short-circuited metal-ferroelectric-metal capacitor with (001)-oriented Pca21 Hf₀.₅Zr₀.₅O₂ and RuAl(110) electrodes, 8 cation planes thick, ordered alloy, CsCl-type RuAl strained to fit the film, abrupt single-domain model, polarization counted from cubic fluorite, with 1/2 O removed and 1/2 N added for each outermost cation at its top interface, polarized away from the top interface, at the interface that the polarization points away from; r²SCAN+rVV10 (remark: not checked against measurements); areal density of contacts from the film's N to the electrode's Ru: 7.6 per nm²; shortest length of contacts from the film's N to the electrode's Ru: 2.00 Å; mean length of contacts from the film's N to the electrode's Ru: 2.11 Å; areal density of contacts from the film's O to the electrode's Ru: 5.0 per nm²; shortest length of contacts from the film's O to the electrode's Ru: 2.22 Å; mean length of contacts from the film's O to the electrode's Ru: 2.34 Å